Simulation summary

Within r²SCAN, HgZn2Te3 (space group P3m1) is found to have a unit cell dimension a of 4.424 Å, a c-axis length of 10.90 Å, a density of 6.421 g/cm3, an avg. NN distance rNN of 2.677 Å and a shortest interatomic distance of 2.638 Å. Pt substituting for Pd in SrMgPdAg (space group R3m) (1 in 8) was studied in r²SCAN, where its unit cell dimension a equals 4.614 Å, its c-axis length equals 15.98 Å, its ⟨dNN⟩ (dopant site, 10-fold coordination) equals 3.000 Å and its relative change in volume per atom equals -0.236 %.